ordered CdS0.5Se0.5 (R-3m) was studied in GGA-PBE, where its cell volume per atom equals 22.4 Å^3/atom.